Simulation summary

Cu3Al2S6 in R3, no. 146 by PBE -> DOS near E_F (about ±0.4 eV) 0.539 states/eV per atom
Hf2ZrGeO8 in P-4m2, no. 115, external pressure of 1.5 GPa by AM05+U -> volume per atom 11 Å3/atom
InGaAlP3 in Imm2, no. 44, (001)-plane biaxial strain: +3% by PBEsol -> lowest zone-centre optic mode frequency (negative when imaginary) 76.21 cm⁻¹
In2GaAlO6 in P-6m2, no. 187 by PBEsol -> volume per atom 11 Å3/atom
InBP2 in R3m, no. 160, (0001)-plane biaxial strain: -1.2% by r2SCAN -> DOS near E_F (about ±0.2 eV) 0.083 states/eV per atom
V3InO6 in R3 by PBE -> D_calc 2.607 g/cm3, average nearest-neighbor distance ⟨d_NN⟩ 1.773 Å, cell parameter a 6.070 Å, c-axis lattice parameter 21.78 Å, In-site bond length averaged over the 3 nearest neighbours 2.130 Å
HfAu in Pm-3m, no. 221 by PBEsol (remark: doubtful) -> C12 165.6 GPa
Y2CrB6C4 in Pbam, no. 55 by PBE -> volume per atom 9 Å3/atom
BiSbSeTe2 in R3m, -0.75% biaxial strain in the (0001) plane by HSE06 -> calculated min. direct gap 0.330 eV
TaMoN2 in Imm2, no. 44 by PBEsol -> volume per atom 10 Å3/atom
Li3Ag3Sn2 in Pmm2, no. 25 by PET-OMAD-S (machine-learned potential) -> volume per atom 17 Å3/atom
ordered Zn0.5Cd0.5Te in P3m1, no. 156, under uniaxial strain of -2.25% in the [11-20] direction by optB88-vdW -> directionally averaged hole effective mass (harmonic mean) 0.193 m₀
TiGeSi2O8 in Immm, no. 71, (100)-plane biaxial strain: -1% by HSE06 -> calculated E_gap 3.4 eV
Fe20B6Sn3 in Fm-3m, no. 225 by PBE -> largest on-site spin moment 2.230 μ_B
ScPO4 in I-4, +0.8% biaxial strain in the (001) plane by PET-OMAD-S (machine-learned potential) (remark: without LO-TO splitting) -> top zone-centre optical mode 1060 cm⁻¹
NiSb2 (nickel diantimonide) in Pnnm, no. 58, (010)-plane biaxial strain: -1.6% by r2SCAN -> longest Sb–neighbour distance in the first coordination sphere 2.870 Å, ε_⊥ (normal to the (010) plane) 0.824 %